Computed values

Formula	Symmetry	System	Functional	Remark	Result
Sc2InN3(001) surface	Cmcm	4.5 Å thin film	r²SCAN+D3(BJ)-ATM	-	calculated bandgap energy 1.86 eV
Ca2Pt2SiGe	P2_1	-	HSE06	-	calculated bandgap energy 0.00 eV
Pt2NiAg(11-20) surface	R-3m	5.5 Å thin film	PBEsol+DMFT	-	calculated bandgap energy 0.00 eV
Ca2LaTaO6	C2/m	-	SevenNet-0 (machine-learned potential)	without LO-TO splitting	highest Γ-point phonon frequency 734 cm^-1
Sc3FeC4(010) surface	Immm	8.6 Å thin film	r2SCAN	-	work function 4.00 eV
FeIr2Pd	R-3m	-	PBEsol	-	unit-cell edge length a 2.682 angstrom; c-axis lattice parameter 25.92 angstrom; mass density 16.86 g/cm3; average nearest-neighbor distance 2.578 angstrom; closest atom–atom distance 2.544 angstrom
BaSnRhGe2	Fmm2	-	r2SCAN	-	DOS within ~0.4 eV of E_F 0.406 states/eV per atom; VRH shear modulus G 38.37 GPa; VRH-averaged elastic modulus E 99.27 GPa; ν_VRH 0.293; longitudinal sound velocity v_l (polycrystalline) 4.247 km s⁻¹; transverse sound velocity v_t of the polycrystalline aggregate 2.296 km s⁻¹
In6AsSb5	P4mm	-	LDA	doubtful	DOS within ~0.4 eV of E_F 0.340 states/eV per atom